Calculated properties

We ran DFT (LDA) on Ga2Se2Te (space group Immm) (remark: without LO-TO splitting) and found that its maximum zone-center phonon frequency (no LO-TO splitting) is 218 cm⁻¹.